First-principles data

PBEsol predicts that a neutral Sb vacancy (V_Sb) in monoclinic ScSbO4 (space group C2/c) (calculated in a cell of 24 atoms) has a net spin moment of the cell of 5 μB and a largest spin moment on one atom of 1.081 μB.

r2SCAN+SOC gives monoclinic Sr3Ga3Al2 (space group P21/m) a density of states within about 0.4 eV of the Fermi level of 0.334 states/eV per atom.

PBEsol gives Cl substituting for S in AgInGeS4 (space group I-4) (1 in 20) a substitution energy of 0.41 eV.

PBEsol gives Zr3RhPd2Al3 (space group P-62m) (remark: without LO-TO splitting) a top optical phonon of 319 cm⁻¹.

r2SCAN predicts that a S dopant on an O site (S_O) (site 3 of 3) in double perovskite Sr2InSbO6 (site fraction 1/24) has a substitution energy of 3.69 eV.

PBEsol predicts that tetragonal Ti2Nb (space group I4/mmm) has an energy of formation of 0.05 eV per atom.

mBEEF gives tetragonal CuGa2Te4 (space group P-42m) a density of states within about 0.4 eV of the Fermi level of 0.460 states/eV per atom.

PBEsol gives hexagonal HfAuAl(10-10) (space group P-62m) (11.7 Å thick film) a work function of 4.01 eV.

PBEsol gives a Li dopant on a Zn site (Li_Zn) in tetragonal Ag2Zn2Sn (space group P4/mbm) (site fraction 1/12) a substitution energy of -0.63 eV.

SCAN0 gives a Hf dopant on a Ca site (Hf_Ca) (site 2 of 3) in CaSiO3-walstromite (site fraction 1/6) a calculated widest gap near the Fermi level of 4.793 eV, a calculated gap between filled and empty levels of 1.836 eV, a net spin moment of the cell of 2 μB and a largest spin moment on one atom of 0.820 μB.

PBEsol predicts that a (101) film of La3Ta2N6 (about 12 Å thick, with Cr for the outermost Ta) has a mean distance to the nearest neighbour of 2.087 Å, a height between the outermost atoms of 10.80 Å and a distance from a replaced site to the nearest atom of the rest of the film of 1.795 Å.

SCAN gives monoclinic Y2Ag2ZrTiS8 (space group C2/m) a volume of 22.7 Å³ per atom.